{"formula": "In-Ga-Zn oxide (amorphous, 1:2:1 metal atomic ratio)", "case": "Ga atom (bonded to 5 O; to 6 O without the defect; 2.36 Å from the defect) at an O vacancy holding two H (charge +2; as one H on metal and a hydroxyl; the missing O was bonded to 2 Ga and 1 Zn; nearest metals Ga at 1.7 Å, Zn at 2.1 Å, Ga at 2.9 Å, Ga at 3.1 Å and Zn at 3.3 Å)", "xc": "r2SCAN", "remark": "not checked against measurements; a learned potential made the glass; includes a lasting rearrangement of the glass; without the cell's charged background, about 0.2 eV higher per unit of positive charge; with the core hole its sign may differ", "initial-state chemical shift of the Ga 1s binding energy from its mean in the defect-free film [eV]": 0.09, "initial-state chemical shift of the Ga 1s XPS binding energy from the same atom's defect-free value [eV]": 0.29}